compound & space group & system & method & result \\
\hline
rhombohedral antimony & - & substitutional magnesium, site fraction 1/32 & hybrid DFT (HSE06) & D(E) averaged from about 0.4 eV below to about 0.4 eV above E$_F$ 0.164 states/eV per atom \\
tetragonal AlCuRh$_{14}$ & P4/mmm & neutral copper-on-rhodium antisite (site 2 of 5), 32-atom simulation cell & HSE12s & D(E) averaged from about 0.4 eV below to about 0.4 eV above E$_F$ 0.798 states/eV per atom \\
Nb3MoCo8 & Cm & - & HSEsol & D(E) averaged from about 0.4 eV below to about 0.4 eV above E$_F$ 0.887 states/eV per atom \\
orthorhombic AlMn$_3$B$_4$ & Pmmm & substitutional gallium on the boron site (8-fold site), site fraction 1/16 & GAM & D(E) averaged from about 0.4 eV below to about 0.4 eV above E$_F$ 0.548 states/eV per atom; near-E$_F$ spin polarization 9.64 %; net spin magnetisation per cell 17.99 μ_B; largest local spin magnetic moment μ$_{spin}$ 2.082 μ_B \\
tetragonal Zn$_6$PdCo & P4/mmm & neutral vacant palladium site, 32-atom simulation cell & hybrid DFT (HSE06) & D(E) averaged from about 0.4 eV below to about 0.4 eV above E$_F$ 0.335 states/eV per atom \\
hexagonal Zr$_5$Ge$_3$ & P6$_3$/mcm & substitutional tantalum on the zirconium site (15-fold site), with 5% tantalum & DFT (r2SCAN) & D(E) averaged from about 0.4 eV below to about 0.4 eV above E$_F$ 0.528 states/eV per atom \\
tetragonal BiInPt$_5$ & P4/mmm & - & hybrid DFT (HSE06) & D(E) averaged from about 0.4 eV below to about 0.4 eV above E$_F$ 0.214 states/eV per atom \\
orthorhombic MoTaTe$_4$ & Pmn2$_1$ & - & r2SCAN+SOC & D(E) averaged from about 0.4 eV below to about 0.4 eV above E$_F$ 0.398 states/eV per atom \\